Computed values

Within r2SCAN+rVV10, a vacuum-separated HfO<sub>2</sub> (111) slab containing 5 cation planes and constructed from the non-centrosymmetric orthorhombic structure (space group Pca2_1) (polar axis along c, 5 H<sub>2</sub>O adsorbed on each surface per 45 Å² cell) (remark: not checked against measurements) is found to have a mean bond length of O bound to 3 cations (at the polarization's negative face) of 2.10 Å, a mean Bader charge of O bound to 3 cations (at the polarization's negative face) of -1.31 e, a mean bond length of O bound to 4 cations (at the polarization's negative face) of 2.17 Å, a mean Bader charge of O bound to 4 cations (at the polarization's negative face) of -1.34 e, a mean bond length of OH bound to 1 cation (at the polarization's negative face) of 2.07 Å and a mean Bader charge of OH bound to 1 cation (at the polarization's negative face) of -0.67 e.

Within r2SCAN+rVV10, a free-standing Hf<sub>0.5</sub>Zr<sub>0.5</sub>O<sub>2</sub> slab (parent phase: tetragonal P42/nmc, orientation: (101), cation layers: 5) (indexed with a = 3.6 Å, b = 3.6 Å, c = 5.2 Å, alternating Hf/Zr planes, -1.5% in-plane biaxial strain, unpassivated) (remark: not checked against measurements) is found to have a mean bond length of O bound to 3 cations (at the polarization's positive face) of 2.21 Å, a mean Bader charge of O bound to 3 cations (at the polarization's positive face) of -1.34 e, a mean bond length of O bound to 4 cations (at the polarization's positive face) of 2.19 Å and a mean Bader charge of O bound to 4 cations (at the polarization's positive face) of -1.34 e.